When nickel at an interstitial site (Ni_i) in monoclinic B4C (Cm) is calculated with DD-RSH-CAM (remark: a lower state may be missing; this method missed its lab check), the max. stable charge state q is 2 e and the lowest stable net charge is -3 e.
We ran DD-RSH-CAM on iron at an interstitial site (Fe_i) in h-BN (P63/mmc) (remark: a lower state may be missing; this method missed its lab check) and found that its max. stable charge state q is 2 e and its lowest stable net charge is -1 e.
When a copper substitutional on germanium (Cu_Ge) in tetragonal ordered Ge0.25Si0.75 (P-4m2) (an ordered alloy) is calculated with HSE06 (remark: a further charge may be stable; this method missed its lab check), the max. stable charge state q is 0.00 e.
When As on Zr's site in ZrO2 (P42/nmc) is calculated with r2SCAN with HSE06 band edges (remark: this method missed its lab check), the max. stable charge state q is 1 e and the lowest stable net charge is -1 e.
We ran HSE06 on an adatom of Cl on free-standing monolayer 2H-MoSe2 and found that its upper limit of the stable charge-state range is 1 e and its lower end of the range of stable charges is -1 e.
When cobalt at an interstitial site (Co_i) in cubic ordered In0.75Al0.25As (P-43m) (an ordered alloy) is calculated with HSE06 (remark: a lower state may be missing; a charge may not be stable; a further charge may be stable; this method missed its lab check), the max. stable charge state q is 2 e.
When a carbon substitutional on yttrium (C_Y) in cubic Y2O3 (on the 24d site with 6 O neighbours at a mean 2.28 Å) is calculated with r2SCAN with HSE06 band edges (remark: this method missed its lab check), the max. stable charge state q is 1 e.
When palladium at an interstitial site (Pd_i) in sinoite (Si2ON2) is calculated with r2SCAN with HSE06 band edges (remark: a lower state may be missing), the max. stable charge state q is 2 e and the lowest stable net charge is -2 e.
We ran r2SCAN with HSE06 band edges on Er on Zn's site in wurtzite ZnO (P63mc) (remark: a further charge may be stable; this method missed its lab check) and found that its max. stable charge state q is 1 e and its lowest stable net charge is 0.00 e.
We ran DD-RSH-CAM on tungsten at an interstitial site (W_i) in 3R-MoS2 (remark: a lower state may be missing; a further charge may be stable; this method missed its lab check) and found that its max. stable charge state q is 2 e and its lowest stable net charge is 0.00 e.
When fluorine at an interstitial site (F_i) in GaSb is calculated with DD-RSH-CAM (remark: a lower state may be missing; this method missed its lab check), the max. stable charge state q is 1 e and the lowest stable net charge is -1 e.
We ran DD-RSH-CAM on phosphorus at an interstitial site (P_i) in alpha-Al2O3 (R-3c) (remark: a lower state may be missing; this method missed its lab check) and found that its max. stable charge state q is 5 e and its lowest stable net charge is -3 e.
We ran DD-RSH-CAM on N on C's site in C (Fd-3m) (remark: this method missed its lab check) and found that its max. stable charge state q is 1 e and its lowest stable net charge is -1 e.
When interstitial As in zinc-blende CdS (F-43m) is calculated with HSE06 (remark: a lower state may be missing; the guest may have taken a host atom's site; a further charge may be stable; this method missed its lab check), the max. stable charge state q is 3 e and the lowest stable net charge is -1 e.
We ran DD-RSH-CAM on a gadolinium substitutional on hafnium (Gd_Hf) in monoclinic HfO2 (remark: this method missed its lab check) and found that its max. stable charge state q is 1 e and its lowest stable net charge is -1 e.
When magnesium at an interstitial site (Mg_i) in yttrium aluminum garnet (Y3Al5O12) is calculated with r2SCAN with HSE06 band edges (remark: a lower state may be missing; a further charge may be stable), the max. stable charge state q is 2 e and the lowest stable net charge is 1 e.